Compound  Space group  Theory  Bulk elastic modulus [GPa]
CrNb4V2SiO20  P2  r²SCAN+rVV10  56